DFT results

In the lab, HfO2 (phase not stated) shows an electron affinity of 2.5 eV. With DFT-LDA, we obtain for tetragonal HfO2(100) (slab thickness = 7.0 Å) a conduction band minimum below the vacuum level of 2.4 eV.